Computed values

| compound | case | theory | remark | segregation energy relative to a substitutional site in bulk RhAl (negative = favorable segregation) [eV] |
|---|---|---|---|---|
| Σ3 (112)[1-10] symmetric tilt CSL boundary in CsCl-type RhAl with Al substituted by Ti | substituting for Al 1.3 Å from the boundary plane, one solute atom per 0.87 nm² | r2SCAN | not checked against measurements | -0.11 |